[r2SCAN meta-GGA] KBiIF3 [C2/m]: theoretical energy band gap = 3.44 eV
[r²SCAN+rVV10] AgPb5Br12 [C2/m]: theoretical energy band gap = 0.49 eV
[HSE06 hybrid DFT] magnesium pyrovanadate [C2/c]: theoretical energy band gap = 4.73 eV
[HSE06 hybrid DFT] NaNdP4O12 [P21/c] (remark: 4f levels left out): theoretical energy band gap = 7.68 eV
[HSE06 hybrid DFT] tetragonal SrZrO3 [I4/mcm]: theoretical energy band gap = 5.22 eV
[HSE06 hybrid DFT] Rb2GaAlSe4 [Fddd]: theoretical energy band gap = 3.30 eV
[r2SCAN meta-GGA] KBeUS4 [P21/m]: theoretical energy band gap = 0.11 eV
[HSE06 hybrid DFT] C26H24Br2CuN4O8 [P-1]: theoretical energy band gap = 3.64 eV
[r²SCAN+rVV10] C6H14Cl2MnN2O4 [P2_1]: theoretical energy band gap = 3.46 eV
[r2SCAN meta-GGA] Ho5Ge3C [P63/mcm] (remark: 4f levels left out): theoretical energy band gap = 0.00 eV
[HSE06 hybrid DFT] Gd4GaSbS9 [Aea2]: theoretical energy band gap = 3.11 eV; vs measured: band gap 2.41 eV (orthorhombic)
[HSE06 hybrid DFT] Rb4GaBr7 [C2]: theoretical energy band gap = 3.74 eV
[r²SCAN+U] CsNiAsO4 [R-3]: theoretical energy band gap = 3.74 eV
[HSE06 hybrid DFT] K2BaSbF [P4/mmm]: theoretical energy band gap = 1.15 eV
[HSE06 hybrid DFT] BaTaSbS6 [P312]: theoretical energy band gap = 0.94 eV
[r²SCAN+U+rVV10] YbFe(OH)2Cl2 [Cm]: theoretical energy band gap = 0.00 eV
[r²SCAN+rVV10] CdAt3 [C2]: theoretical energy band gap = 1.55 eV
[HSE06 hybrid DFT] YMoF6 [R-3]: theoretical energy band gap = 4.63 eV
[HSE06 hybrid DFT] SrMgBr4 [P2/m]: theoretical energy band gap = 4.86 eV
[r2SCAN meta-GGA] Nd2Ru3Ge5 [Ibam] (remark: 4f levels left out): theoretical energy band gap = 0.00 eV
[HSE06 hybrid DFT] terlinguaite (Hg2OCl): theoretical energy band gap = 2.88 eV
[r²SCAN+rVV10] CoPdTe4 [P2/m]: theoretical energy band gap = 0.00 eV
[r²SCAN+rVV10] C12H14CuN4O5 [C2]: theoretical energy band gap = 1.82 eV
[r2SCAN meta-GGA] HfNiAu [I4mm]: theoretical energy band gap = 0.00 eV